RPBE predicts that near-interface Si dangling bond (back bonds: 2 Si, 1 O) in HfSiO₄ on Si(001) (0.7 Å into the Si from interface 1, the upper (001) face of Si against HfSiO4, total charge 0, reaction: Si• + H2O → Si-OH + H) (remark: one path at one site in one model; the start was held apart, and is no minimum; the released atom ends up bonded, not free; more than one step, with one saddle converged; the path dips below its start; not checked against measurements) has a barrier for the forward reaction of 0.34 eV.

hybrid DFT (HSE06) gives a regular Al-O bond near the interface of Al2O3 on Ge(001) (0.9 Å into the amorphous Al2O3 from interface 1, the upper (001) face of Ge against Al2O3, total charge 0, reaction: Al-O + HF → Al-F + H-O) (remark: one path at one site in one model; a route with other bond changes is lower; not checked against measurements) a barrier for the forward reaction of 1.04 eV.